Computed values

r2SCAN meta-GGA gives interstitial Ag in La2Sc2O5 (Imma) a partial atomic volume of a single added Ag atom of 32.2 Å3 and an Ag-induced change in net cell magnetic moment (one atom added) of 1 μ_B.

r2SCAN meta-GGA gives interstitial Ag in MgTa2N4 (Cmcm) a partial atomic volume of a single added Ag atom of 106.4 Å3 and an Ag-induced change in net cell magnetic moment (one atom added) of 1 μ_B.